DFT (PBEsol) gives an antimony atom occupying a germanium lattice site in Li4GeO4 (lithium orthogermanate) in Cmcm, no. 63 (1 in 4) a lattice parameter a of 7.985 Å, a lattice parameter b of 7.308 Å, a lattice constant c of 6.085 Å, a mean distance between the dopant and its 4 nearest neighbours of 1.986 Å and a relative variation of the volume per atom of 3.031 %.
DFT (PBEsol) predicts that bismuth scandium iron oxide (Bi2ScFeO6) in R3, no. 146 has a max. atomic spin moment ms of 3.938 μB.
DFT (PBEsol) predicts that Sn3SiGe4 in P-43m has a cell volume per atom of 27.1 Å³/atom.
DFT (PBE) gives the (010) surface of Pt3S2Se4 in C2/m (22.2 Å film) (remark: doubtful: it includes the strain energy of another functional's geometry) a specific surface energy of 1.01 J/m².
DFT (PBE) predicts that a 2D sheet of bismuth niobium carbide (BiNbC2) in R3m, no. 160 (1 layer) (remark: doubtful) has a VBM depth below vacuum of 5.88 eV.
DFT (PBEsol) predicts that the (111) surface of Ru in Fm-3m (6.6 Å film) has a DOS near EF (about ±0.2 eV) of 0.981 states/eV per atom.
WC gives a phosphorus atom occupying a silicon lattice site in 2H-silicon carbide in P63mc, no. 186 (1 in 18) (remark: doubtful: it includes the strain energy of another functional's geometry) a ΔE_sub of 2.24 eV.
PET-OMat-S (machine-learned potential) predicts that ordered Si0.5Ge0.5 in C2/m, no. 12 has a cell volume per atom of 22.0 Å³/atom.
DFT (PBEsol) predicts that the (110) surface of MnPtSb in F-43m (6.6 Å film) has a work function Φ of 4.44 eV.
r2SCAN meta-GGA gives O substituting for N in Ta2CN in Pmma (1 in 8) a ΔE_sub of -1.32 eV.
r2SCAN meta-GGA gives In3Ga2P5 in Imm2 (remark: doubtful: it includes the strain energy of another functional's geometry) a heat of formation of -0.41 eV per atom.
DFT (PBEsol) gives vacancy-ordered double perovskite rubidium hexachloropalladate in Fm-3m, no. 225 a heat of formation of -1.25 eV per atom.